Calculated properties

compound & space group & system & theory & result \\
\hline
rhombohedral Y2Co3Al & R-3m, no. 166 & - & r2SCAN & density 6.28 g/cm³; energy above competing phases 49 meV/atom; cohesive energy 4.55 eV/atom; states at Fermi level 0.66 per eV per atom \\
CuAuSn & I4/mmm & - & r2SCAN & shear modulus 34 GPa; Young's modulus 92 GPa \\
(01-15) rhombohedral P4O9 surface & R-3c, no. 167 & - & r2SCAN+rVV10 & surface energy 0.23 J/m² \\
Ti2CuSb3 & P-4m2 & (001) surface, slab: large & r2SCAN & adsorption energy of O by r2SCAN -0.811 eV \\
monoclinic Ti8C3N2 & C2/m, no. 12 & - & PBEsol & bulk modulus 184 GPa \\
hexagonal Hf5Ga3 & P6_3/mcm, no. 193 & - & r2SCAN & density 11.74 g/cm³; energy above competing phases -13 meV/atom; cohesive energy 5.55 eV/atom; states at Fermi level 0.67 per eV per atom \\
(221) L12 LuPd3 surface & - & - & r2SCAN & surface energy 1.73 J/m² \\
monoclinic CuCd2AlS4 & Cm, no. 8 & - & HSE06 & calculated band gap 1.67 eV \\
monoclinic ScIrO4 & P2_1/c, no. 14 & - & r2SCAN & calculated band gap 0.25 eV \\
BaCN2 & R-3c & (11-20) surface & r2SCAN & ionization potential 4.17 eV \\
Mg4Hg3Ga & P4/mmm & - & r2SCAN & energy of formation -0.20 eV per atom \\
tetragonal Ag3InGa2S6 & I-4, no. 82 & - & HSE06+D3 & calculated band gap 2.05 eV \\